Calculated properties

[DFT-r2SCAN] tetragonal Ba2P (I4/mmm): bulk modulus K = 29 GPa
[DFT-HSE06] tetragonal CuGe2SrZn (I-4m2): bulk modulus K = 68 GPa
[MACE-MPA-0 (machine-learned potential)] cubic Au4CdSc (F-43m): bulk modulus K = 100 GPa
[optB88-vdW] monoclinic S4SnW (P2/m): bulk modulus K = 39 GPa
[DFT-PBEsol] hexagonal InO2STi4 (P-6m2): bulk modulus K = 156 GPa
[rigid-ion Morse (force field)] cubic O4SiTi (F-43m): bulk modulus K = 109 GPa
[BLYP] hexagonal KNaRbSb (P6_3mc): bulk modulus K = 11 GPa
[EAM (force field)] Ag3PdNi (P2/m): bulk modulus K = 128 GPa
[PET-OMAD-S (machine-learned potential)] tetragonal CuRu (P4/mmm): bulk modulus K = 225 GPa
[PET-OMAD-S (machine-learned potential)] Zr4Se3S (I4mm): bulk modulus K = 82 GPa
[DFT-PBEsol] tetragonal AsGeRu2Sr (I4mm): bulk modulus K = 98 GPa
[DFT-PBEsol] BeZnTeS (Pm): bulk modulus K = 67 GPa
[BLYP] tetragonal AuCa2Mg (P4/mmm): bulk modulus K = 36 GPa
[PET-OMat-S (machine-learned potential)] cubic BiHfRh (F-43m): bulk modulus K = 127 GPa
[DFT-PBEsol] Gd3Rb2TlS6 (C2/m): bulk modulus K = 46 GPa
[DFT-PBEsol] tetragonal Co2IrZn (P4/mmm): bulk modulus K = 218 GPa